Simulation summary

Compound & Symmetry & Method & Redness a* less yellowness b* \\
\hline
ZrHf$_{4}$C$_{4}$ & I4/m, No. 87 & DFT (r2SCAN) & -7.5 \\